Computed values

Crystal & Space group & System & Method & Remark & Highest zone-center phonon frequency [cm⁻¹] \\
\hline
Nb$_{3}$Se$_{2}$Te$_{4}$ & P3m1 & at 1 GPa & rVV10 & without LO-TO splitting & 264 \\
LaNiGe$_{2}$ & R-3m & - & PET-OMat-S (machine-learned potential) & without LO-TO splitting & 215 \\
stannite Ag$_{2}$CdGeSe$_{4}$ & - & - & DFT (r2SCAN) & without LO-TO splitting & 267 \\
LiSrBi & P6$_{3}$/mmc & - & DFT (PBEsol) & without LO-TO splitting & 352 \\